First-principles data

According to DFT-HSE06, a Ge vacancy near the interface of SiO2 on Si0.75Ge0.25(110) strained to Si (4.8 Å into the Si0.75Ge0.25 from interface 1, at a site bonded to 1 Ge + 3 Si) (remark: one site in one model; a nearby site is lower; a lower state of another sort isn't counted; the carrier is trapped on other atoms nearby; this method missed its lab check; includes rebonding) has a vertical charge transition level above the Si<sub>0.75</sub>Ge<sub>0.25</sub> VBM (charge 0 → -1) of 0.71 eV, a structural relaxation energy after vertical charging, q = 0 to q = -1 of 0.21 eV, a vertical charge transition level above the Si<sub>0.75</sub>Ge<sub>0.25</sub> VBM (charge -1 → 0) of 0.08 eV, a structural relaxation energy after vertical charging, q = -1 to q = 0 of 0.42 eV and a configuration-coordinate difference ΔQ between the 0 and -1 charge states of 10.8 amu^½ Å.